Simulation summary

formula, symmetry, theory, remark, result
Cu2Zr, No. 191, DFT-r2SCAN, "metallic, and in good metals electrons carry most of the heat", bulk-to-shear modulus ratio 2.45; longitudinal acoustic velocity 5.04 km s⁻¹; transverse wave speed cT 2.59 km s⁻¹; mean sound speed 2.90 km s⁻¹; Debye temperature (ΘD) 350 K; minimum lattice thermal conductivity κ_min 0.93 W/(m·K)
Zn4Ag5Cu2, No. 12, DFT-r2SCAN, -, R at λ = 450 nm 65 %; R at λ = 550 nm 79 %; R at λ = 633 nm 83 %; R at λ = 650 nm 84 %
Ti3PdAl4, P4/mmm, DFT-r2SCAN, -, average Bader charge of Ti 0.77 e; average Bader charge of Pd -1.79 e; average Bader charge of Al -0.13 e
Ba3Al2H6P6O18, No. 148, DFT-r2SCAN, -, in-plane (ab) hole effective mass 5.5 m₀; effective hole mass along the crystallographic c axis 5.7 m₀